compound & space group & system & method & remark & result \\
\hline
a-HfO₂ (6.7 OH/nm²) & - & reaction HfCl4 → HfCl3* + Cl* at a full inhibitor layer of iodoethane (bound by EtI → C2H5* + I*; 1.7 per nm²), lateral cell area: 1.19 nm² & optB88-vdW//r2SCAN+rVV10 & not checked against measurements; one patch of a glass that a learned potential made & transition-state energy relative to the separated reactants -0.70 eV; activation barrier from the adsorbed state 0.95 eV; shift of the transition-state energy by the inhibitor, inhibited less uninhibited surface, each at its best site 1.30 eV; reaction energy with the products still adsorbed, referenced to the separated reactants -1.18 eV \\
zirconium(III) nitride (ZrN) & Fm3̄m, No. 225 & freestanding 0.49 nm thick membrane with (110) surface orientation, made, 3-layer slab & PBEsol on rescaled r2SCAN geometries & - & density of states at the Fermi level 0.470 states/(eV atom) \\
MoCl₂⁻ + CO⁺ ion-pair channel of gas-phase MoCl₂(CO) under electron impact & - & - & B2GP-PLYP-D3(BJ)//ωB97X-D3(BJ) & not checked against measurements; a ground state's spin is unsure & reaction threshold energy from thermochemistry at 0 K 12.74 eV \\
H interstitial in amorphous In-Ga-Zn-O (In:Ga:Zn = 3:1:2) & - & number of atoms: 168, sample index: 6, Fermi level: CBM, reference: ½H₂ & HSE06 & a learned potential made the glass; not checked against measurements; includes a lasting rearrangement of the glass & ΔEf of OH adjacent to two trapped electrons at its lowest-energy site (q = -1) 0.91 eV \\
cluster of 3 Rh atoms on the clean β-Si₃N₄(0001) surface & - & energetically preferred 3D or upright adsorption geometry & r2SCAN+rVV10 & an atom lies within the surface; the surface is metastable, as it has a lower form & r_min(Rh-Rh) within the cluster 2.47 angstrom; shortest adsorbate–N(surface) distance 2.00 angstrom; Q_Bader of the cluster 0.10 e; net spin magnetization of the cluster by Hirshfeld partitioning 0.0 μ_B; E_adh (vs. isolated cluster at its as-adsorbed geometry, positive if bound) 9.39 eV \\
bare Ru(0001) surface & - & reaction [C7H5O]* + Ru(tmm)(CO)3 → [C7H5O]Ru(tmm)(CO)2* + CO (Ru(tmm)(CO)3 = tricarbonyl(trimethylenemethane)ruthenium) at a full inhibitor layer of benzaldehyde (bound by benzaldehyde → C7H5O* + ½ H2; 2.5 per nm²), lateral cell area: 1.57 nm² & optB88-vdW//r2SCAN+rVV10 & not checked against measurements; an unconfirmed saddle & transition-state energy relative to the separated reactants 0.84 eV; activation barrier from the adsorbed state 1.70 eV \\
zeta-diniobium pentoxide & - & hafnium on the niobium site (Hf_Nb) & r2SCAN & - & Bader charge of the Hf atom in charge state -1 2.74 e \\
4H-carborundum & - & carbon interstitial (Cᵢ), 4H polytype, charge +1, spin 1/2, about C1 symmetry, nucleus: C with 4 Si at 1.84 to 1.90 Å, 2.79 Å from the atom with the most spin & r2SCAN on HSE06 geometries & in a test radical the isotropic part was over 25% off the all-electron value & ¹³C Fermi contact term a 26.7 MHz; ¹³C anisotropic hyperfine parameter b (A∥ = a + 2b) 4.44 MHz \\
H loss from adsorbed Mo(NH₃)Cl₃ to give Mo(NH₂)Cl₃* and H* on β-Mo₂N(001) with Mo/N termination & - & - & optB88-vdW//rev-vdW-DF2 & this method puts whole depositions too far uphill & reaction energy E_rxn, non-interacting separate adsorbates -0.71 eV \\
Ni substituting for Si at the Σ5 (210)[001] symmetric tilt grain boundary in fluorite NiSi₂ & - & interface area per antisite atom A = 1.30 nm² & RPBE & not checked against measurements; the cut leaves faces that lie above the crystal's plain ones & Rice-Wang change in work of separation per antisite atom, with the antisite atom left at its as-cleaved site (negative = embrittling) 0.91 eV \\
gaseous Ir(MeCp)(C2H4)2⁻ & - & doublet, anion of: bis(ethylene)(methylcyclopentadienyl)iridium & ωB97X-D3(BJ) & the ion is at best metastable & shortest center-to-ligand Ir-C distance 2.070 angstrom; longest Ir(center)–C(ligand) distance 2.745 angstrom; C2H4-Ir-C2H4 angle 100 degrees; smallest C2H4-Ir-MeCp angle 126 degrees; largest C2H4-Ir-MeCp angle 134 degrees \\
an isolated pair of neutral Sc and Cs atoms & - & lowest electronic state found, positive if the Cs end is positive & scalar-relativistic r2SCAN & - & dipole moment with the atoms 1.2 Å apart 1.00 D; dipole moment with the atoms 1.3 Å apart -0.16 D; dipole moment with the atoms 1.4 Å apart -0.14 D; dipole moment with the atoms 1.5 Å apart 0.17 D; dipole moment with the atoms 1.6 Å apart 0.49 D; dipole moment with the atoms 1.8 Å apart 1.24 D \\